First-principles data

| Crystal | Symmetry | Case | Theory | Density of states within about 0.4 eV of the Fermi energy [states/eV per atom] |
|---|---|---|---|---|
| orthorhombic AuAg5In2 | Pbam | neutral V_In, 32-atom supercell | r2SCAN+D3(BJ)-ATM | 0.276 |
| tetragonal CaPd4Zn2 | I4/mmm | - | optB88-vdW | 0.388 |
| hexagonal SrAuSi | P6_3/mmc | neutral V_Si, 24-atom supercell | r²SCAN | 0.504 |
| Ti5MoBi2 | I4/mmm | Ta substituting for Ti (14-fold site), 1 in 20 | r²SCAN | 0.838 |